## α-quartz silica (P3221, no. 154), interstitial O (O_i), charge -1, spin 1/2, about C1 symmetry, nucleus: O with 2 Si at 1.70 to 1.82 Å, part of the defect and with the most spin
HSE06 results
isotropic hyperfine interaction with the oxygen-17 nucleus: -15.3 MHz
¹⁷O anisotropic HFCC A_aniso (A∥ = A_iso + 2A_aniso): -92.0 MHz
net unpaired spin inside the atomic Voronoi polyhedron: 0.541 electrons
l = 0 projected spin population in the atom's PAW sphere: 0.006 electrons
p-projected spin magnetization within the atom's PAW sphere: 0.470 electrons

## amorphous InGaZnO4, O atom (bonded to 2 In and 1 Ga; 2.60 Å from the defect) at an O vacancy holding one H (charge +1; as H on metal; the missing O was bonded to 2 Ga and 1 Zn; nearest metals Ga at 1.8 Å, Zn at 2.0 Å, Ga at 2.8 Å, Zn at 3.2 Å and In at 3.3 Å)
HSE06 on r2SCAN geometries results
remark: such values missed their lab check; a learned potential made the glass
C_Q (e²qQ/h) of ¹⁷O: 5.33 MHz

## W native oxide, modeled as a-WO3 with 4.1 OH/nm², tetrakis(dimethylamido)hafnium adsorbed on a full inhibitor layer of (dimethylamino)trimethylsilane (bound by SiMe3(NMe2) + H* → SiC3H9* + C2H7N; 2.7 per nm²), less one molecule per cell,, A = 1.46 nm² per cell
r2SCAN+rVV10 results
remark: not checked against measurements; one patch of a glass that a learned potential made
adsorption energy of the intact molecule, negative when bound: -0.77 eV

## Si (silicon), Ga-vacancy pair (GaSi–VSi), charge 0, spin 1/2, about Cs symmetry, nucleus: Si with 4 Si at 2.36 Å, 5.91 Å from the atom with the most spin, mean of 2 alike
HSE06 results
remark: the isotropic part lacks core polarization
eigenvalue of A(²⁹Si) closest to zero: -8.93 MHz
intermediate-magnitude principal value of the ²⁹Si hyperfine tensor: -9.32 MHz
largest-magnitude principal value of the ²⁹Si hyperfine tensor: -15.0 MHz

## H⁺ release from aqueous [Ga(C4H4O6)(H2O)4]⁺ with elimination of H2O to form dissolved [Ga(C4H3O6)(H2O)3], ligand, in any protonation state: L-tartrate
ωB97M-V/SMD//B3LYP-D4 with 12 explicit outer waters results
remark: this method missed its lab check; the method's mean absolute error on like measurements is 1.6 log units
negative base-10 logarithm of the acid dissociation constant at 25 °C: 2.3
Δ_rG° at 25 °C: 12.9 kJ mol⁻¹

## tetragonal (P42/nmc) HfO2 with Lu on 6.25% of the cation sites and compensating vacancies on 1.56% of the O sites, stress-free, one quasi-random Hf30Lu2O63 cell
r²SCAN results
remark: not checked against measurements; the tetragonal cell has distorted in this method
calculated band gap (counting any defect levels): 4.92 eV

## near-interface oxygen vacancy in a-Al2O3/a-In3GaZn2O8, 4.2 Å deep in the a-Al2O3 layer measured from interface 2, bonded to 3 Al
HSE06 results
remark: one site in one model; this method missed its lab check
isotropic hyperfine coupling constant A_iso of the 27Al nucleus with the most spin density, charge state +1: 927.6 MHz

## *CHCHC → *CCHC + *H over Rh(111)
RPBE//rev-vdW-DF2 results
activation barrier relative to the adsorbed reactant: 0.81 eV

## pristine Mo(110), N atom (in H6NSi3; bonded to 3 Si, and to Mo of the surface) of reacted trisilylamine (split into H7NSi3 (on Mo) and 2 × H (on Mo)), coverage 0.89 × 10¹⁴ cm⁻²
r2SCAN ΔSCF on r2SCAN+rVV10 geometries results
remark: not checked against measurements; other products may be lower
work-function-corrected N 1s binding energy shift vs. N with 3 bonded Si neighbours in SiH3(NSi2H6) vapour (Φ of the adsorbate-free surface added): -1.98 eV
N 1s binding-energy shift excluding final-state relaxation, with the pre-adsorption surface work function added (reference: N bonded to 3 Si in gas-phase SiH3(NSi2H6)): 1.02 eV
final-state (FS) term of the N 1s CLS (ref. N bound to 3 Si in SiH3(NSi2H6) gas, adsorbate-free surface WF added): -3.00 eV

## gaseous SbBr, name: antimony monobromide
ωB97M-V//ωB97X-D3(BJ) results
Sb(5p) character of the attached electron's orbital at the anion's equilibrium geometry: 94 %
Br(4p) character of the attached electron's orbital at the anion's equilibrium geometry: 5 %
excess-electron orbital RMS radius (optimised anion): 2.0 Å

## the reaction CH2CH* → CH2* + CH* on Ni(111)
r2SCAN+rVV10//rev-vdW-DF2 results
remark: the same calculation in rev-vdW-DF2 missed its lab check
activation barrier relative to the adsorbed reactant: 0.87 eV

## aqueous half-reaction [Co(C5H7O2)(H2O)4]²⁺ + e⁻ ⇌ [Co(C5H7O2)(H2O)4]⁺, ligand, in any protonation state: acetylacetonate
ωB97M-V/SMD//B3LYP-D4 with no outer waters and a literature proton hydration energy results
remark: this method missed its lab check; the method's mean absolute error on like measurements is 0.49 V; a ligand is largely a radical, so the oxidation state is only formal
standard potential E° vs. SHE: 1.63 V